triclinic Ba4Ce3O11 (P-1) by r2SCAN => calculated density 6.11 g/cm3, formation energy ΔEcp relative to the most competing phases 26 meV/atom, cohesive energy 6.03 eV/atom
monoclinic Mg8O32S7Te (Cm) by r²SCAN0 => calculated density 3.29 g/cm3
trigonal PdPt5 (P-3m1) by r2SCAN => calculated density 19.61 g/cm3, formation energy ΔEcp relative to the most competing phases 19 meV/atom, cohesive energy 5.42 eV/atom, electronic density of states at the Fermi level N(EF) 1.59 per eV per atom
triclinic Br3IrPS4Sb (P-1) by r²SCAN+rVV10 => calculated density 4.30 g/cm3, formation energy ΔEcp relative to the most competing phases 63 meV/atom, cohesive energy 3.52 eV/atom
orthorhombic diyttrium tritelluride (Y2Te3) (Fddd) by r2SCAN => calculated density 5.26 g/cm3, formation energy ΔEcp relative to the most competing phases -97 meV/atom, cohesive energy 4.71 eV/atom
cubic O6Ra2TaZr (Fm-3m) by r2SCAN => calculated density 9.25 g/cm3, formation energy ΔEcp relative to the most competing phases 23 meV/atom, cohesive energy 6.65 eV/atom, electronic density of states at the Fermi level N(EF) 0.21 per eV per atom
triclinic Ge3MgO7 (P-1) by r2SCAN => calculated density 5.61 g/cm3, formation energy ΔEcp relative to the most competing phases 66 meV/atom, cohesive energy 5.02 eV/atom
orthorhombic Co2FeSi (Cmcm), without spin polarization by r2SCAN => calculated density 8.24 g/cm3, cohesive energy 4.64 eV/atom, electronic density of states at the Fermi level N(EF) 0.955 per eV per atom
triclinic Br4Sb2Se (P1) by r²SCAN+rVV10 => calculated density 4.77 g/cm3, formation energy ΔEcp relative to the most competing phases 25 meV/atom, cohesive energy 2.58 eV/atom
rhombohedral Al10C3N6 (R3m) by r2SCAN => calculated density 3.15 g/cm3, formation energy ΔEcp relative to the most competing phases 49 meV/atom, cohesive energy 5.67 eV/atom
cubic InPdRhZn (F-43m) by r²SCAN+rVV10 => calculated density 10.71 g/cm3, formation energy ΔEcp relative to the most competing phases 37 meV/atom, cohesive energy 4.18 eV/atom, electronic density of states at the Fermi level N(EF) 0.53 per eV per atom
CoAsS (P213) by r²SCAN+rVV10 => calculated density 6.47 g/cm3, formation energy ΔEcp relative to the most competing phases 7 meV/atom, cohesive energy 4.22 eV/atom; vs experiment: density = 6330 kg/m³ (cobaltite)
Nd2NiO4 (I4/mmm) by r²SCAN+U => calculated density 7.56 g/cm3, formation energy ΔEcp relative to the most competing phases 46 meV/atom
triclinic Ba3O33P6ReTa5 (P1) by r2SCAN => calculated density 5.57 g/cm3, cohesive energy 6.33 eV/atom
orthorhombic disilicon dinitride oxide (Si2ON2) (Aea2) by r2SCAN => calculated density 2.91 g/cm3, formation energy ΔEcp relative to the most competing phases 9 meV/atom, cohesive energy 6.17 eV/atom; vs experiment: Si2ON2 (sinoite, Cmc21): density = 2.84 g/cm³
orthorhombic AlAs3In2Se6Zn6 (Imm2) by r2SCAN => calculated density 5.16 g/cm3, cohesive energy 2.97 eV/atom
Gd5IrSb4 (I4/m) by r²SCAN+rVV10 => calculated density 8.43 g/cm3, formation energy ΔEcp relative to the most competing phases 151 meV/atom, cohesive energy 5.11 eV/atom
rhombohedral CuTe2Zn (R3m) by optB86b-vdW => calculated density 5.96 g/cm3, formation energy ΔEcp relative to the most competing phases 50 meV/atom, electronic density of states at the Fermi level N(EF) 0.48 per eV per atom
Ca3BiBO3 (P63/mmc) by r2SCAN => calculated density 4.33 g/cm3, formation energy ΔEcp relative to the most competing phases -37 meV/atom, cohesive energy 5.45 eV/atom
trigonal GeOs3Ti2 (P-3m1) by r2SCAN => calculated density 14.34 g/cm3, formation energy ΔEcp relative to the most competing phases -6 meV/atom, cohesive energy 6.84 eV/atom
monoclinic Al3Ge2LiNa6O12 (P2/m) by r2SCAN => calculated density 4.06 g/cm3, formation energy ΔEcp relative to the most competing phases 49 meV/atom, cohesive energy 4.88 eV/atom
cubic Al4GaSe8 (F-43m) by r²SCAN+rVV10 => calculated density 4.78 g/cm3, formation energy ΔEcp relative to the most competing phases 66 meV/atom, cohesive energy 3.88 eV/atom, electronic density of states at the Fermi level N(EF) 0.56 per eV per atom
rhombohedral HfN2Nb (R-3m) by PBEsol => calculated density 11.40 g/cm3, formation energy ΔEcp relative to the most competing phases 57 meV/atom, electronic density of states at the Fermi level N(EF) 0.21 per eV per atom
rhombohedral Sb8Te9 (R-3m) by r²SCAN+rVV10 => calculated density 6.37 g/cm3, formation energy ΔEcp relative to the most competing phases -2 meV/atom, cohesive energy 2.76 eV/atom, electronic density of states at the Fermi level N(EF) 0.01 per eV per atom
tetragonal CCa3O5 (I4/mcm) by r2SCAN => calculated density 3.57 g/cm3, formation energy ΔEcp relative to the most competing phases 98 meV/atom, cohesive energy 5.80 eV/atom
PbZrO4 (P2/c) by r2SCAN => calculated density 7.62 g/cm3, formation energy ΔEcp relative to the most competing phases 35 meV/atom, cohesive energy 5.60 eV/atom
tetragonal As3GeHf4S3SeSi8Ta4 (P4mm) by r2SCAN => calculated density 8.89 g/cm3, formation energy ΔEcp relative to the most competing phases 86 meV/atom, cohesive energy 5.72 eV/atom, electronic density of states at the Fermi level N(EF) 0.24 per eV per atom
tetragonal AsSnSr (P4/nmm) by r²SCAN+rVV10 => calculated density 5.23 g/cm3, formation energy ΔEcp relative to the most competing phases -9 meV/atom, cohesive energy 3.73 eV/atom, electronic density of states at the Fermi level N(EF) 0.29 per eV per atom
MgCd3Se4 (P-43m) by r²SCAN+rVV10 => calculated density 5.06 g/cm3, formation energy ΔEcp relative to the most competing phases 8 meV/atom, cohesive energy 2.98 eV/atom
hexagonal Co2NiSn3 (P6/mmm) by r2SCAN => calculated density 8.62 g/cm3, formation energy ΔEcp relative to the most competing phases 55 meV/atom, cohesive energy 3.96 eV/atom, electronic density of states at the Fermi level N(EF) 0.55 per eV per atom
Zr3P (P42/n) by r2SCAN => calculated density 6.41 g/cm3, formation energy ΔEcp relative to the most competing phases -49 meV/atom, cohesive energy 6.06 eV/atom, electronic density of states at the Fermi level N(EF) 0.72 per eV per atom
orthorhombic Rb3Mg3CH3Br8 (Ama2) by r²SCAN+rVV10 => calculated density 3.64 g/cm3, formation energy ΔEcp relative to the most competing phases 20 meV/atom, cohesive energy 3.35 eV/atom